Compound	Space group	Functional	Formation enthalpy [eV per atom]
Sr2CaSbBrCl2	P4/mmm	PET-OMAD-S (machine-learned potential)	-1.89